{"compound": "hexagonal La2O3", "space_group": "P-3m1", "system": "vacancy of O, charge -1, spin 1/2, on the O site with 6 La at a mean 2.73 Å, about C3v symmetry, nucleus: O with 4 La at 2.31 to 2.40 Å, 2.37 Å from the atom with the most spin, mean of 3 alike", "method": "HSE06", "remark": "this charge is never the stable one; the defect's images may have set the spin's place", "smallest-magnitude principal value of the ¹⁷O hyperfine tensor [MHz]": 1.92, "principal component of A(¹⁷O) with the second-largest magnitude [MHz]": 1.99, "principal component of A(¹⁷O) with the largest absolute value [MHz]": -7.40, "core-polarization contribution to the ¹⁷O isotropic hyperfine coupling constant [MHz]": 2.01}
{"compound": "gaseous SiMe2(NEtMe)", "system": "name: (ethylmethylamido)dimethylsilicon", "method": "ωB97M-V without VV10//ωB97X-D3(BJ)", "dipole moment μ [D]": 1.05}
{"compound": "amorphous Al2O3 with 7.2 OH per nm²", "system": "reaction Mo(CO)6 → Mo(CO)5* + CO at a full inhibitor layer of acetylacetone (enol) (bound by Hacac + OH* → C5H7O2* + H2O; 3.6 per nm²), 1.11 nm² cell, gas at 10 Pa", "method": "transition-state theory on ωB97M-V//r2SCAN+rVV10", "remark": "not checked against measurements; a surface atom is drawn up, over an unknown barrier; an unconfirmed saddle; one patch of a glass that a learned potential made; the slab has a lower form; with estimated vibrations", "log10 of the first-order rate constant for reaction of the adsorbed species, in s⁻¹, at 250 °C": -5.5}
{"compound": "reaction Mo(PhEt)2(g) + 8 HCHO(g) → Mo(s) + 8 C2H2(g) + 8 CO(g) + 10 H2(g)", "system": "PhEt: ethylbenzene", "method": "RPBE//rev-vdW-DF2", "remark": "this method missed its lab check, putting depositions too far uphill", "ΔE_rxn (electronic) [eV]": 20.28, "reaction free energy at 200 °C with each gas at 1 bar [eV]": 5.96, "reaction free energy at 300 °C with each gas at 1 bar [eV]": 3.50, "reaction free energy at 400 °C with each gas at 1 bar [eV]": 1.02}
{"compound": "gas-phase dissociative ionization e⁻ + SnMe3(CH2Ph) → SnMe2(CH2Ph) + CH3⁺ + 2 e⁻", "method": "B2GP-PLYP-D3(BJ)//ωB97X-D3(BJ)", "remark": "not checked against measurements", "thermochemical threshold E_th(0 K) [eV]": 12.65}
{"compound": "an O vacancy with added F near the interface of amorphous SiO2 on amorphous InGaZnO4 (model 2)", "system": "5.7 Å into the amorphous SiO2 from interface 1", "method": "TASK", "remark": "one site in one model; one charge is only metastable; the same calculation in HSE06 missed its lab check", "(+1/0) charge transition level above the VBM of amorphous InGaZnO4 [eV]": 2.74}
{"compound": "a-SiN:H with 20 at.% H (Si44N62H26 model)", "system": "reaction Si-H + H2S → Si-SH + H2 of one molecule with one Si-H bond, at one 1.48 Å bond picked as typical, with the attacked Si bonded to 1 H and 3 N, and the leaving H to 1 Si", "method": "r2SCAN+rVV10", "remark": "barely checked against measurements; the glass is a bond-switching model; probably about 0.2 eV too low, to judge by coupled cluster on molecules", "E(TS) − E(free molecule) − E(empty glass) [eV]": 1.92, "activation energy relative to the molecule's lowest-energy state next to the bond [eV]": 1.31}
{"compound": "Si(100)-(2×1):H with one H on each dimer atom", "system": "etch step (*Si)2(*SiH)SiF + HCl(g) → (*Si)2SiClF + *SiH2 (HCl breaking the Si-Si dimer bond), 1.18 nm² cell", "method": "RPBE//r2SCAN+rVV10", "remark": "not checked against measurements", "initial-state adsorption energy E_ads (negative values indicate binding) [eV]": 0.03, "reaction energy relative to the separated reactants [eV]": -0.44}
{"compound": "gas-phase dissociative electron attachment e⁻ + Rh(acac)(CO) → Rh(acac)⁻ + CO", "system": "acac: acetylacetonato", "method": "B2GP-PLYP-D3(BJ)//ωB97X-D3(BJ)", "remark": "not checked against measurements; a ground state's spin is unsure", "thermochemical threshold E_th(0 K) [eV]": 2.00}
{"compound": "monoclinic hafnium oxide", "system": "interstitial Ni atom, charge +1, spin 1/2, about Ci symmetry, nucleus: Hf with 7 O at 2.08 to 2.24 Å and 1 Ni at 2.48 Å, 2.48 Å from the atom with the most spin, mean of 2 alike", "method": "r2SCAN on HSE06 geometries", "local spin population from Voronoi analysis [electrons]": -0.015}
{"compound": "CuAl2", "space_group": "I4/mcm", "system": "Ga migration by the vacancy mechanism, on Al's site, paired with a vacancy of Al", "method": "r2SCAN", "Bader charge on Ga in the most stable configuration [e]": -0.32, "magnetic moment of Ga in the lowest-energy state [μB]": 0.0, "relaxation volume Ω_rel of the lowest-energy state [Å^3]": -3.0, "shortest Ga-Cu distance in the lowest-energy state [Å]": 2.55, "shortest Ga-Al distance in the lowest-energy state [Å]": 2.62}
{"compound": "the reaction CH2CH* + O* → CH2C* + OH* on Ru(0001)", "method": "r2SCAN+rVV10//rev-vdW-DF2", "remark": "the same calculation in rev-vdW-DF2 missed its lab check", "activation barrier from reactants adsorbed at infinite separation [eV]": 1.41}
{"compound": "antipolar Pbca phase of HfO2 with 6.25% Ce substitution on the cation sublattice", "system": "clamped to the polar phase's (001) plane at 0% biaxial strain, in its own lowest orientation, one quasi-random Hf30Ce2O64 cell", "method": "LDA", "remark": "not checked against measurements", "ΔE vs. polar Pca21 film [meV per formula unit]": -12.8}
{"compound": "4H-silicon carbide", "system": "complex formed by a Si monovacancy and a C antisite on the Si site, 4H polytype, charge -3, spin 1/2, on the hexagonal site of Si and the quasi-cubic site of Si, about Cs symmetry, nucleus: C with 1 C at 1.57 Å and 2 Si at 1.88 Å, with the most spin", "method": "r2SCAN on HSE06 geometries", "remark": "in a test radical the isotropic part was over 25% off the all-electron value", "isotropic ¹³C hyperfine coupling constant [MHz]": 177, "¹³C anisotropic hyperfine parameter b (A∥ = a + 2b) [MHz]": 67.8}
{"compound": "second transition state in the aqueous cleavage of the Si-O bond of Si(OH)3-OZr(OH)3 (a cluster model of a silicate of Zr) by water (helped by H3PO4)", "system": "3 further explicit waters, etchant at 1 mol/L, associative path; at this point: H transfer", "method": "ωB97M-V/SMD//B3LYP-D4", "Wiberg bond order between the central Si and the leaving O": 0.62, "IAO partial charge of the central Si [e]": 1.88, "IAO charge on the leaving O [e]": -0.85}
{"compound": "bare wurtzite ZnO(10-10)", "system": "surface Zn atom (bonded to 3 O, and to Cl of the adsorbate; level with the adsorbate-free surface's top heavy atom; one of 2 alike) beside the adsorbed product of the step MoO2Cl2 → MoO2Cl* + Cl*, coverage 0.75 per nm²", "method": "r2SCAN+rVV10", "remark": "the product may have lower forms", "d_min(Zn–O) [Å]": 1.94, "longest Zn–O bond length [Å]": 2.05, "Zn–Cl bond length to the adsorbate [Å]": 2.35}
{"compound": "an isolated pair of neutral Ga and Pt atoms", "system": "lowest electronic state found, spin-unrestricted", "method": "scalar-relativistic r2SCAN", "⟨S²⟩ value at R = 1.4 Å": 0.76, "⟨S²⟩ value at R = 1.5 Å": 0.76, "⟨S²⟩ value at R = 1.6 Å": 0.76, "⟨S²⟩ value at R = 1.8 Å": 0.76, "⟨S²⟩ value at R = 2 Å": 0.76}
{"compound": "amorphous InGaZnO4 of low density (5.24 g/cm³)", "system": "O atom (bonded to 1 In, 1 Ga and 1 Zn; 3.04 Å from the defect) at an O vacancy (charge 0; the missing O was bonded to 2 Ga and 2 Zn; nearest metals Ga at 1.5 Å, Ga at 1.6 Å, Zn at 2.5 Å, Zn at 3.3 Å and Zn at 3.6 Å)", "method": "LAK on r2SCAN geometries", "remark": "such values missed their lab check; a learned potential made the glass", "C_Q(¹⁷O) [MHz]": -4.18}
{"compound": "a-In–Ga–Zn–O with cation ratio In:Ga:Zn = 1:2:1", "system": "Zn atom (neighbours O at 1.91, 1.93 and 1.94 Å; nearest metal Ga at 2.79 Å; 1.96 Å from the defect) at an O vacancy (charge +1; the missing O was bonded to 1 In, 2 Ga and 1 Zn; nearest metals Ga at 1.9 Å, Zn at 2.0 Å, In at 2.3 Å, Ga at 2.5 Å and Ga at 3.1 Å)", "method": "LAK on r2SCAN geometries", "remark": "not checked against measurements; a learned potential made the glass; the isotropic part lacks core polarization; this form is never the stable one in HSE06", "⁶⁷Zn Fermi contact coupling constant [MHz]": 66.2, "⁶⁷Zn hyperfine principal value (smallest in magnitude) [MHz]": 56.7, "⁶⁷Zn HFC tensor principal value of intermediate magnitude [MHz]": 57.5, "⁶⁷Zn hyperfine coupling A_zz (largest-magnitude principal value) [MHz]": 84.4}
{"compound": "In2O3 in the amorphous phase", "system": "O atom (neighbours In at 2.13 Å (which has 6 O), In at 2.15 Å (5 O), In at 2.18 Å (6 O), In at 2.43 Å (5 O); 3.04 Å from the defect) at an O vacancy (charge +2; the missing O was bonded to 3 In; nearest metals In at 2.1 Å, In at 2.5 Å, In at 3.3 Å, In at 3.4 Å and In at 3.5 Å)", "method": "LAK ΔSCF on r2SCAN geometries", "remark": "not checked against measurements; a learned potential made the glass; includes a lasting rearrangement of the glass; without the cell's charged background, about 0.2 eV higher per unit of positive charge", "O 1s core-level binding energy shift relative to the O average in the defect-free film [eV]": 0.35}
{"compound": "the first intermediate in the aqueous cleavage of the Si-O bond of Si(OH)F2-OSiH3 (a cluster model of SiO2) by H2F3⁻", "system": "3 further explicit waters, etchant at 1 mol/L, associative path; at this point: adduct", "method": "ωB97M-V/SMD//B3LYP-D4", "Wiberg bond order between the central Si and the leaving O": 0.64, "IAO partial charge of the central Si [e]": 1.99, "IAO charge on the leaving O [e]": -1.01}
{"compound": "gaseous AsHPh", "system": "name: hydrido(phenyl)arsenic", "method": "binary-encounter-Bethe (BEB) theory on Hartree-Fock orbitals with an ωB97M-V threshold", "remark": "not checked against measurements", "peak value of the total electron ionisation cross-section Q_ion [Å²]": 16.5, "electron impact energy at maximum σ_ion [eV]": 69}
{"compound": "gas-phase dissociative ionization e⁻ + CrO2HEt → CrO2H + C2H5⁺ + 2 e⁻", "method": "r2SCAN-D4//ωB97X-D3(BJ)", "remark": "not checked against measurements; the double hybrid and the other functionals disagree", "thermochemical threshold E_th(0 K) [eV]": 10.76}
{"compound": "gas-phase reaction PH2(iPr) → PH2 + iPr", "method": "CCSD(T)//PBE0-D3(BJ)", "bond dissociation enthalpy at 298 K [kJ mol⁻¹]": 281.1}